{"formula": "Ba₃VBS₇", "sg": "No. 62", "xc": "r²SCAN+rVV10 shifted to the HSE06 gap", "refractive index at long wavelengths": 2.35, "electronic permittivity": 5.50, "refractive index at 589 nm": 2.56, "birefringence at long wavelengths": 0.117, "birefringence at 589 nm": 0.161, "onset of direct absorption at 1 per μm [eV]": 2.41}
{"formula": "Rb₂TlAlF₆", "sg": "No. 225", "xc": "r²SCAN shifted to the HSE06 gap with spin–orbit coupling", "refractive index at long wavelengths": 1.55, "electronic permittivity": 2.41, "refractive index at 589 nm": 1.57, "Abbe number": 44, "onset of direct absorption at 1 per μm [eV]": 6.25, "calculated onset above band gap [eV]": 0.16}